According to rev-vdW-DF2, MoCl$_4$* → MoCl$_3$* + Cl* on Mo(321) precovered with 12.6 NH/nm² (slab area 1.11 × 10⁻¹⁴ cm² per cell) (remark: this method missed its lab check on clean surfaces' barriers) has an E$_{TS}$(covered) − E$_{TS}$(clean), both relative to the gas phase of 2.14 eV. According to optB88-vdW//rev-vdW-DF2, the reaction HCOOH* → HCOO* + H* on Ru(10-15) precovered with 1.2 dmbd per nm² (1.69 nm² cell, dmbd: 2,3-dimethylbutadiene) (remark: the same calculation in rev-vdW-DF2 missed its lab check on clean surfaces' barriers; the clean surface's cell may differ in width) has an E$_{TS}$(covered) − E$_{TS}$(clean), both relative to the gas phase of -0.04 eV. At the r2SCAN+rVV10//rev-vdW-DF2 level, HCOOH* dissociation to CHOH* and O* on the Rh(111) surface at a Cp precoverage of 1.3 nm⁻² (slab area 1.57 × 10⁻¹⁴ cm² per cell) (remark: the same calculation in rev-vdW-DF2 missed its lab check on clean surfaces' barriers; the slab's lower magnetic state isn't used; the clean surface's cell may differ in width) shows an E$_{TS}$(covered) − E$_{TS}$(clean), both relative to the gas phase of -0.03 eV.